compound & case & method & remark & result \\
\hline
amorphous HfO2 with 6.7×10¹⁴ F atoms/cm² & ligand transfer F* + SiCl2(CH3)2 → Cl* + SiFCl(CH3)2, which hands Cl to a top Hf atom (originally bonded to 5 F and 1 O), A = 1.19 nm² per surface cell & rev-vdW-DF2//r2SCAN+rVV10 & not checked against measurements; one patch of a glass that a learned potential made; the surface is metastable, as it has a lower form & adsorption energy of the unreacted molecule (negative = exothermic) -0.81 eV; ΔE_r from isolated reactants to desorbed products -0.17 eV; reaction energy from the separated reactants to the adsorbed products, before desorption -0.57 eV; desorption energy of the volatile product 0.41 eV \\
Si(100)-(2×1) slab fully H-capped at the dimers, one H per dimer atom & etch step (*Si)2(*SiH)GeF + HF(g) → (*Si)(*SiH)GeF2 + *SiH (HF breaking the Ge-Si back bond; Ge in place of the reacting Si atom), A = 1.18 nm² per surface cell & RPBE//r2SCAN+rVV10 & not checked against measurements & adsorption energy of the unreacted molecule (negative = exothermic) -0.19 eV; ΔE from the separated reactants to the product 0.38 eV \\
α-AlF3(01-12) carrying one AlF3 adspecies & ligand transfer F* + SiCl(CH3)3 → Cl* + SiF(CH3)3, which hands Cl to the added Al atom (originally bonded to 5 F), A = 1.92 nm² per surface cell & RPBE//r2SCAN+rVV10 & not checked against measurements & adsorption energy of the unreacted molecule (negative = exothermic) 0.04 eV; ΔE_r from isolated reactants to desorbed products -0.04 eV; reaction energy from the separated reactants to the adsorbed products, before desorption 0.36 eV; desorption energy of the volatile product -0.40 eV \\
AlN(10-10) at zero adsorbate coverage & etch step *NH + HF(g) → F (on 1 Al) + *NH-H (HF splitting its H-F bond; once the site has reacted with 1 HF), A = 0.93 nm² per surface cell & r2SCAN+rVV10 & not checked against measurements & adsorption energy of the unreacted molecule (negative = exothermic) -1.51 eV; ΔE from the separated reactants to the product -2.66 eV \\
H-covered Si(001)-2×1, with one C atom just under the site & reaction Si2H6(g) + H* → SiH3* + SiH4(g) (exchange with a surface group; the molecule's Si atom gives one of its own H atoms to the leaving group, and takes the surface's) at a surface Si atom, lateral cell area of 2.36 nm² & ωB97M-V//r2SCAN+rVV10 & not checked against measurements & precursor-state adsorption energy before reaction (negative = bound) -0.44 eV; reaction energy after desorption of the gaseous product, relative to the separated reactants -0.21 eV; reaction energy from separated reactants to adsorbed products, before desorption -0.43 eV; desorption energy of the gas-phase product 0.22 eV \\
hydroxylated MgO(111), with 13.1 bridging OH per nm² & reaction O-H* + HfCl4 → O-HfCl3* + HCl (first ligand exchange), 0.91 nm² cell & rev-vdW-DF2//r2SCAN+rVV10 & not checked against measurements & precursor-state adsorption energy before reaction (negative = bound) -2.24 eV; reaction energy after desorption of the gaseous product, relative to the separated reactants -1.87 eV; reaction energy from separated reactants to adsorbed products, before desorption -2.26 eV; desorption energy of the gas-phase product 0.39 eV \\
(2×1) phase of H-covered Si(001) & reaction AsH3(g) + H* → AsH2* + H2(g) (exchange with a surface group; the two bonds swap partners) at a surface Ge atom next to Ge, lateral cell area of 2.36 nm² & rev-vdW-DF2//r2SCAN+rVV10 & not checked against measurements & precursor-state adsorption energy before reaction (negative = bound) -0.18 eV; reaction energy after desorption of the gaseous product, relative to the separated reactants -0.55 eV; reaction energy from separated reactants to adsorbed products, before desorption -0.55 eV; desorption energy of the gas-phase product 0.01 eV \\
alpha-cristobalite SiO2 (101) surface, single silanol coverage 4.9 /nm² & reaction O-SiH3* + NH3 → O-SiH2(NH2)* + H2 (co-reactant's ligand exchange; following O-H* + SiH3(NiPr2) → O-SiH3* + HNiPr2; the grafted Si is bonded to one O of the surface), lateral cell area of 1.63 nm² & r2SCAN+rVV10 & not checked against measurements & precursor-state adsorption energy before reaction (negative = bound) -0.72 eV; reaction energy after desorption of the gaseous product, relative to the separated reactants -0.93 eV; reaction energy from separated reactants to adsorbed products, before desorption -0.99 eV; desorption energy of the gas-phase product 0.06 eV \\
otherwise H-terminated Ge(110) & reaction H2S(g) → SH* + H* (dissociative adsorption) at two bonded surface atoms (bare Ge and bare Ge), lateral cell area of 1.36 nm² & r2SCAN+rVV10 & not checked against measurements & precursor-state adsorption energy before reaction (negative = bound) -0.72 eV; ΔE_rxn from the separated reactants to the product -1.86 eV \\
fluorinated β-phase Ga2O3(010) with 11.6 F per square nanometre & ligand transfer F* + SiCl4 → Cl* + SiFCl3, which hands Cl to a top Ga atom (originally bonded to 3 F and 2 O; already with 2 Cl in place of as many F), A = 1.37 nm² per surface cell & rev-vdW-DF2//r2SCAN+rVV10 & not checked against measurements; the surface is metastable, as it has a lower form & adsorption energy of the unreacted molecule (negative = exothermic) -0.48 eV \\
GaN(10-10) at zero adsorbate coverage & etch step *GaCl + Cl2(g) → *GaCl-Cl + Cl (on 1 N) (Cl2 splitting its Cl-Cl bond; once the site has reacted with 1 Cl2), A = 0.99 nm² per surface cell & HSE06-D3(BJ)//r2SCAN+rVV10 & not checked against measurements & adsorption energy of the unreacted molecule (negative = exothermic) -0.69 eV \\
clean Ge(001)-2x1 & reaction AsH3(g) → AsH2* + H* (dissociative adsorption; AsH2 goes to the Ge atom and H to the Sn atom) at the two atoms of one dimer (bare Ge and bare Sn), lateral cell area of 2.56 nm² & r2SCAN+rVV10 & not checked against measurements & precursor-state adsorption energy before reaction (negative = bound) -0.87 eV; ΔE_rxn from the separated reactants to the product -1.39 eV \\
H-covered 2×2 In0.5Ga0.5P(001) surface & reaction GaCH3(g) + H* → GaH(CH3)* (insertion in a surface bond) at a surface P atom, every dimer bearing a single H, lateral cell area of 1.28 nm² & RPBE//r2SCAN+rVV10 & not checked against measurements; one random arrangement of the alloy & precursor-state adsorption energy before reaction (negative = bound) -0.11 eV; ΔE_rxn from the separated reactants to the product -0.79 eV \\
otherwise H-covered Si(001)-2×1 & reaction SiH2Cl2(g) → SiH2Cl* + Cl* (dissociative adsorption; SiH2Cl goes to the As atom and Cl to the Si atom) at the two atoms of one dimer (bare Si and bare As), 2.36 nm² cell & r2SCAN+rVV10 & not checked against measurements & precursor-state adsorption energy before reaction (negative = bound) -0.31 eV; ΔE_rxn from the separated reactants to the product -0.36 eV \\
β-Si3N4(0001) with 6.0 NH2 and 6.0 NH per nm² & etch step (*N)2(*NH)Si(SH) + HF(g) → (*N)2SiF(SH) + *NH2 (HF breaking the Si-N back bond (to *NH)), 1.50 nm² cell & r2SCAN+rVV10 & not checked against measurements & adsorption energy of the pre-reaction complex (negative if exothermic) -0.74 eV; reaction energy ΔE_r (product relative to isolated reactants) 1.31 eV \\
otherwise adsorbate-free GaAs(110) surface & reaction PH3(g) + CH3* → PH2* + CH4(g) (exchange with a surface group; the molecule's H atom bonds to the surface group's C atom, and the rest of the molecule stays on the surface) at a surface Ga atom, with an H-terminated As neighbour, 1.35 nm² supercell & RPBE//r2SCAN+rVV10 & not checked against measurements & precursor-state adsorption energy before reaction (negative = bound) -0.21 eV; reaction energy after desorption of the gaseous product, relative to the separated reactants -0.67 eV; reaction energy from separated reactants to adsorbed products, before desorption -0.49 eV; desorption energy of the gas-phase product -0.18 eV \\